{"formula": "vanadium diboride (VB2)", "case": "(10-11) slab, about 8 Å thick, with Ti for the outermost V", "xc": "GGA-PBEsol", "density of states within about 0.2 eV of the Fermi level [states/eV per atom]": 0.299}
{"formula": "Nb2MoSe6", "sg": "C2/m, No. 12", "xc": "v2-sregTM", "remark": "doubtful: the k-mesh, or the interpolation on it, may be too coarse", "density of states within about 0.2 eV of the Fermi level [states/eV per atom]": 0.308}
{"formula": "Au5Ag4In2 (100) surface", "sg": "Pbam, No. 55", "case": "10.5 Å film", "xc": "HSE", "density of states within about 0.2 eV of the Fermi level [states/eV per atom]": 0.284}
{"formula": "Hf3RhCu2 (101) surface", "sg": "P4/mmm, No. 123", "case": "9.2 Å film", "xc": "r²SCAN+SOC", "density of states within about 0.2 eV of the Fermi level [states/eV per atom]": 0.973}
{"formula": "TiV2", "case": "(110) slab, about 9 Å thick", "xc": "HSE", "density of states within about 0.2 eV of the Fermi level [states/eV per atom]": 0.959}
{"formula": "TiTa2Mo6", "sg": "P-31m", "case": "(10-10) surface, 13.3 Å film", "xc": "HSE12s", "density of states within about 0.2 eV of the Fermi level [states/eV per atom]": 0.633}
{"formula": "vanadium dioxide (VO2)", "sg": "I4/m, No. 87", "case": "(110)-oriented surface, 14.1 Å film", "xc": "LDA", "density of states within about 0.2 eV of the Fermi level [states/eV per atom]": 0.412, "spin polarisation near the Fermi level [%]": 94.89, "largest spin moment on one atom [μB]": 1.079}
{"formula": "ZrTa2 (10-10) surface", "sg": "P63/mmc, No. 194", "case": "14.4 Å film", "xc": "HISS", "density of states within about 0.2 eV of the Fermi level [states/eV per atom]": 1.205}
{"formula": "Nb4VC5", "case": "(110) film, about 9 Å thick ({321} on the underlying cubic axes)", "xc": "GGA-PBEsol", "density of states within about 0.2 eV of the Fermi level [states/eV per atom]": 0.450}
{"formula": "Fe8Pt (100) surface", "sg": "I4/mmm, No. 139", "case": "4.3 Å film", "xc": "GGA-PBEsol", "density of states within about 0.2 eV of the Fermi level [states/eV per atom]": 1.145, "spin polarisation near the Fermi level [%]": -64.60, "largest spin moment on one atom [μB]": 2.930}
{"formula": "TaRu3Al2", "sg": "P4/mmm", "case": "(110) surface, 6.5 Å film", "xc": "HSE", "remark": "doubtful", "density of states within about 0.2 eV of the Fermi level [states/eV per atom]": 0.579}
{"formula": "HfPd8Al2 (001) surface", "sg": "Immm, No. 71", "case": "18.2 Å film", "xc": "HSEsol", "density of states within about 0.2 eV of the Fermi level [states/eV per atom]": 0.239}